crystal  functional  shortest bond from adsorbate C to surface Si [Å]  shortest bond from adsorbate N to surface Si [Å]  C-C bond length within the adsorbate [Å]  longest C-N bond length within the adsorbate [Å]
Ni/Si-terminated NiSi(111) with adsorbed CH3CHCHN(CH3)CH3  rev-vdW-DF2  1.95  2.00  1.53  1.53